Computed values

crystal  case  method  remark  outward kinetic energy left to the HfCl2O once it has escaped (estimated after a recoil of 19.6 eV) [eV]
initially bare monoclinic HfO2(-111), then modified (O replaced by 2 Cl: 0.8 per nm²)  recoil ejection of HfCl from the surface, kick along the outward normal to the group HfCl as a whole with ligands that it shared with its neighbours, which has 5 Hf-O, 1 Hf-Cl and 1 Cl-Hf bonds to the surface and whose Hf lies 1.77 Å below the highest atom, 1.31 nm² cell at 0 K  r2SCAN molecular dynamics  not checked against measurements; may be off, as the trajectory didn't conserve energy well  0.50